DFT results

scalar-relativistic r²SCAN predicts that the platinum–bismuth neutral-atom pair in isolation (lowest electronic state identified) has a highest occupied orbital energy (1 Å apart) of -5.50 eV, a highest occupied orbital energy (1.1 Å apart) of -5.41 eV, a highest occupied orbital energy (1.2 Å apart) of -4.87 eV, a highest occupied orbital energy (1.3 Å apart) of -4.85 eV, a highest occupied orbital energy (1.4 Å apart) of -5.04 eV and a highest occupied orbital energy (1.5 Å apart) of -4.62 eV.
LDA on rescaled PBEsol geometries gives the (553) facet of nickel silicide NiSi2 (fluorite structure, unreconstructed, terrace ending in a whole Si-Ni-Si layer, vicinal to (111), second lowest-energy edge termination in PBEsol at midway chemical potentials, whose least coordinated atom is Ni with 4 neighbours, with 1 fewer Si atom per period than the crystal and its terraces would have) (remark: not checked against measurements) a work function of 4.8 eV.
HSE06 on r²SCAN geometries predicts that an O atom (neighbours Ga at 1.85 Å (which has 4 O), Zn at 1.89 Å (4 O), Zn at 1.93 Å (3 O); 3.22 Å from the defect) at an O vacancy holding one H (charge 0; as H on metal; the missing O was bonded to 1 Ga and 3 Zn; nearest metals Ga at 1.8 Å, Zn at 2.1 Å, Zn at 2.2 Å, Zn at 3.0 Å and Ga at 3.3 Å) in amorphous oxide of Ga and Zn in the atomic ratio 1:2 (remark: not checked against measurements; a learned potential made the glass; this form is never the stable one in HSE06) has an isotropic ¹⁷O hyperfine coupling of -58.4 MHz, a principal ¹⁷O hyperfine value (smallest in size) of -49.3 MHz, a principal ¹⁷O hyperfine value (middle in size) of -49.4 MHz and a principal ¹⁷O hyperfine value (largest in size) of -76.5 MHz.
one-shot HSE06 on r²SCAN+rVV10 orbitals and geometries predicts that a free-standing (101) film of 4 cation layers cut from polar orthorhombic (Pca21) ZrO2 (polar axis c, bare) (remark: this method missed its lab check; the k-mesh can miss a band edge) has an ionisation energy (from the bulk band edge, polarization's positive face) of 6.59 eV and an ionisation energy (from the bulk band edge, polarization's negative face) of 7.57 eV.
PW6B95-D3(BJ)//ωB97X-D3(BJ) predicts that the gas-phase reaction MoH2Cp2 + SiH3OSiOSiH3 → MoH(SiH(OSiH3)2)Cp2 (second reactant: a molecular model of a twofold Si, which is a silylene; surface modeled: silica) (remark: not checked against measurements) has a reaction enthalpy at 298 K of -199.6 kJ/mol.
ωB97X-D3(BJ) gives gaseous MgEtCl⁺ (doublet, cation of: chloro(ethyl)magnesium) a Hirshfeld charge on the Mg atom of 0.84 e, a Hirshfeld charge on the ethyl ligand of 0.42 e, a Hirshfeld charge on the Cl atom of -0.27 e, a Hirshfeld spin population on the Mg atom of 0.13, a Hirshfeld spin population on the ethyl ligand of 0.86 and a Hirshfeld spin population on the Cl atom of 0.01.
r²SCAN-D4//ωB97X-D3(BJ) predicts that dissociative electron ionisation of an isolated RhCl(CO)3 molecule into RhCl(CO)2⁺, neutral CO and 2 outgoing electrons (remark: not checked against measurements) has a thermochemical threshold energy at 0 K of 10.85 eV.
RPBE//r²SCAN+rVV10 gives the reaction SiMe3(NMe2) → SiMe3* + NMe2* (dissociative adsorption) on pristine Nb(110) surface (1.23 nm² supercell) (remark: not checked against measurements; its electronic state is in doubt) an adsorption energy before reaction (negative if bound) of 0.51 eV.
one-shot HSE06 on r²SCAN+rVV10 orbitals and geometries predicts that a wurtzite GaN (10-10) slab model (space group P63mc, 6 cation layers, no substrate) ((2×1) cell, 2 NH3(ads)/33 Å² on each side) (remark: not checked against measurements; sensitive to the arrangement of H; the k-mesh can miss a band edge) has an electron affinity (from the bulk band edge, mean of both faces) of 2.72 eV.
DFT-r2SCAN gives an O atom (bonded to 2 In, 1 Ga and 1 Zn at 1.90 to 2.46 Å) in a-In–Ga–Zn–O with cation ratio In:Ga:Zn = 5:1:6 (pristine, quenched model 4) (remark: such values missed their lab check; a learned potential made the glass) a quadrupole coupling C_Q of ¹⁷O of -2.60 MHz and a field-gradient asymmetry η of 0.80.
DFT-r2SCAN predicts that an In atom (neighbours O at 2.07, 2.09, 2.12, 2.19 and 2.20 Å; nearest metal Ga at 3.00 Å; 4.5 Å from the defect) at an O vacancy (charge +1; the missing O was bonded to 3 Ga; nearest metals Ga at 1.7 Å, Ga at 2.1 Å, Ga at 2.4 Å, Ga at 3.4 Å and In at 3.6 Å) in amorphous In-Ga-Zn oxide (In:Ga:Zn = 1:4:1) (remark: a learned potential made the glass; this form is never the stable one in HSE06) has a net s spin on the atom (in its PAW sphere) of 0.002 electrons, a net p spin on the atom (in its PAW sphere) of 0.001 electrons and a net d spin on the atom (in its PAW sphere) of 0.001 electrons.
ωB97M-V/SMD//B3LYP-D4 gives aqueous-phase HF2⁻ attack cleaving the Nb–N linkage of the NbO(OH)2-NHNbO(OH)2 cluster representing an oxidized niobium nitride surface (1 M etchant, 3 more waters treated explicitly, bond from the metal to the incoming group forms first) (remark: this method missed its lab check; the change with temperature is unreliable; the metal has fewer neighbors than in many solids, so may react far more easily than its film; the metal may hold too few waters; ωB97M-V's barriers on metals are below measured ones; forms with a further bridge, which can be much lower, were left out) a Gibbs energy barrier at 80 °C (largest rise from the reactants or any minimum reached first) of 36.9 kJ/mol and a log10 of the Eyring rate per bond in s⁻¹ (80 °C, 1 mol/L of etchant) of 7.4.
ωB97M-V/SMD//B3LYP-D4 predicts that the intermediate in the aqueous oxidation of the Si-Si bond of SiH(OSiH3)2-SiH3 (a cluster model of silicon's native oxide) by HO2⁻ (3 further explicit waters, etchant at 1 mol/L, multistep oxidation; at this point: adduct) has a Si-Si Wiberg bond order (bond to the leaving group) of 0.86, an intrinsic atomic orbital charge on the central Si of 1.23 e and an intrinsic atomic orbital charge on the leaving Si of 0.29 e.
detailed balance with unit sticking on RPBE//rev-vdW-DF2 predicts that adsorbed Al(CH3)BrCl on Al-terminated Al3Ta(110) (remark: the same calculation in rev-vdW-DF2 missed its lab check on binding energies) has a log10 of the desorption rate constant in s⁻¹ (200 °C) of 5.7, a log10 of the desorption rate constant in s⁻¹ (300 °C) of 7.7 and a log10 of the desorption rate constant in s⁻¹ (400 °C) of 9.1.
detailed balance with unit sticking on optB88-vdW//rev-vdW-DF2 predicts that SiI3OH on tetragonal MoSi2(112) with Si termination (remark: the same calculation in rev-vdW-DF2 missed its lab check on binding energies) has a log10 of the desorption rate constant in s⁻¹ (200 °C) of 8.9, a log10 of the desorption rate constant in s⁻¹ (300 °C) of 10.5 and a log10 of the desorption rate constant in s⁻¹ (400 °C) of 11.5.
ωB97X-D3(BJ) predicts that gaseous WOBr4⁻ (doublet, anion of: tetrabromooxotungsten) has a W-O distance of 1.669 Å, a W-Br distance (center to ligand) of 2.498 Å, a smallest Br-W-Br angle of 86 degrees, a largest Br-W-Br angle of 149 degrees and a Br-W-O angle of 105 degrees.
transition-state theory on optB88-vdW//r²SCAN+rVV10 predicts that the reaction C4H9S* + H2 → BuSH + H* at a full inhibitor layer of butanethiol (bound by BuSH + OH* → C4H9S* + H2O; 2.7 per nm²) on amorphous TiO2 with 4.1 OH per nm² (1.46 nm² cell, gas at 10 Pa) (remark: r2SCAN+rVV10 missed its lab check on layers' densities and losses; one patch of a glass that a learned potential made) has a Arrhenius activation energy of the reaction from the adsorbed state (250 °C) of 1.01 eV, a log10 of the rate constant of the reaction from the adsorbed state in s⁻¹ (250 °C) of 0.3, a log10 of the reverse rate constant in s⁻¹ (250 °C) of 11.3, a Arrhenius activation energy of desorption of the gaseous product (250 °C) of 1.12 eV, a log10 of the rate constant of desorption of the gaseous product in s⁻¹ (250 °C) of 7.0 and a log10 of the reaction probability per collision (250 °C) of -16.3.
optB88-vdW//rev-vdW-DF2 predicts that H2* → 2 H* on CH2CHCH2-precovered Ir(111) (2.9 CH2CHCH2/nm²) (supercell area of 1.03 nm²) (remark: the same calculation in rev-vdW-DF2 missed its lab check on clean surfaces' barriers; the saddle is mainly another motion than the bond's breaking) has an activation barrier from the adsorbed reactant of 0.15 eV, a reverse activation barrier from the separately adsorbed products of 0.99 eV and an energy of the transition state relative to the gas-phase reactant of 0.05 eV.
ωB97M-V//r²SCAN+rVV10 predicts that the reaction O-GaMe2* + NH3 → O-GaMe(NH2)* + CH4 (co-reactant's ligand exchange; following O-H* + GaMe3 → O-GaMe2* + CH4; the grafted Ga is bonded to one O and one OH of the surface) on α-cristobalite SiO2(101) with 4.9 single silanols per nm² (1.63 nm² cell) (remark: not checked against measurements) has an adsorption energy before reaction (negative if bound) of -0.97 eV, a reaction energy (from the separated reactants to the separated products) of -0.27 eV, a reaction energy (from the separated reactants to the separated products, at the best site found) of -0.70 eV, a reaction energy (from the separated reactants to the adsorbed products, before desorption) of -0.42 eV and a desorption energy of the gaseous product of 0.15 eV.
r²SCAN+rVV10 gives a vertical heterostructure of anti-aligned MoS2 (bottom, AbA) and WS2 (top, CbC) monolayers (sites lettered from the bottom, anions in capitals, strained to a common lattice, doped by two symmetric gates, carriers at 300 K, atoms held fixed, steps are vacuum above minus below, each extrapolated to the plane midway between the outermost atoms) (remark: this method missed its lab check) an electrostatic potential step with 3×10¹³ holes per cm² of 91.0 mV, an electrostatic potential step with 1×10¹³ holes per cm² of 54.3 mV, an electrostatic potential step with 0.3×10¹³ holes per cm² of 37.6 mV, an electrostatic potential step with no carriers of 29.7 mV, an electrostatic potential step with 0.3×10¹³ electrons per cm² of 62.0 mV and an electrostatic potential step with 1×10¹³ electrons per cm² of 137.3 mV.
PBEsol at r²SCAN's lattice predicts that a defect pair of a C interstitial and H in an interstitial position in 4H-SiC (4H structure, charge state -1, defect point group C1) (remark: further local modes may be missing) has a bond length C-H (at the defect) of 1.108 Å.
DFT-r2SCAN gives a free-standing [100] NW (diameter 1.55 nm) of Ag (Fm-3m, #225) (45 atoms in one repeat length) (remark: not checked against measurements) an excess energy over the bulk crystal (0 K) of 0.307 eV/atom and an excess energy per nominal surface area (0 K) of 1.10 J/m².
RPBE//rev-vdW-DF2 predicts that adsorbed SiCl2 on Mo(111) (remark: the same calculation in rev-vdW-DF2 missed its lab check on binding energies; some starts fell apart, so it may be short-lived) has a harmonic free energy of adsorption at 10 Pa (200 °C) of -1.32 eV, a harmonic free energy of adsorption at 10 Pa (300 °C) of -1.07 eV and a harmonic free energy of adsorption at 10 Pa (400 °C) of -0.82 eV.
scalar-relativistic CCSD(T) predicts that the helium–zirconium neutral-atom pair in isolation (lowest state found, referenced to the free atoms) (remark: not checked against measurements) has an interaction energy (0.07 Å apart) of 9537.7 eV, an interaction energy (0.1 Å apart) of 5580.3 eV, an interaction energy (0.125 Å apart) of 3870.4 eV, an interaction energy (0.15 Å apart) of 2805.5 eV, an interaction energy (0.2 Å apart) of 1626.7 eV and an interaction energy (0.25 Å apart) of 1047.6 eV.